First-principles data

crystal  system  functional  distance from As to Ga (the 4 nearest Ga) [Å]  stretching force constant between As and Ga (the 4 nearest Ga) [eV/Å²]
GaP  As(P), uncharged  PBEsol  2.43  6.7